DFT results

Task: estimate the TASK result for a single oxygen vacancy co-decorated with H and F near the amorphous SiO₂/amorphous InGaZnO₄ heterointerface (a-SiO₂ side of interface 1, d = 5.6 Å) (remark: one site in one model; shallow levels aren't counted).
Answer: lowest-formation-energy charge state across the whole amorphous InGaZnO₄ band gap 2 e

Task: estimate the r2SCAN meta-GGA result for oxygen vacancy near the a-HfO₂/a-InGaZnO₄ interface (at a depth of 2.0 Å in amorphous InGaZnO₄ from interface 2, with 2 Ga, 1 In and 1 Zn nearest neighbors) (remark: one site in one model; shallow levels aren't counted; a nearby site is lower; a lower state of another sort isn't counted; a lower structure may be missing).
Answer: lowest-formation-energy charge state across the whole amorphous InGaZnO₄ band gap 2 e

Q: What does HISS give for Ga on Al's site near the interface of amorphous Al2O3 on amorphous InGaZnO4 (0.3 Å into the amorphous InGaZnO4 from interface 1, at a site bonded to 5 O) (remark: one site in one model; shallow levels aren't counted)?
A: The lowest-formation-energy charge state across the whole amorphous InGaZnO₄ band gap is 0.00 e.